Computed values

DD-PBE0 run on F_O in amorphous In-Zn oxide (In:Zn = 5:1), in place of an O atom that had three In nearest neighbors at 2.06, 2.13 and 2.24 Å (remark: a learned potential made the glass; not checked against measurements; one site in one model) finished: Fermi level, counted upwards from the conduction band minimum, at which the ion takes two electrons and parts into a neutral O vacancy and a distant ion (charge +1) = 0.60 eV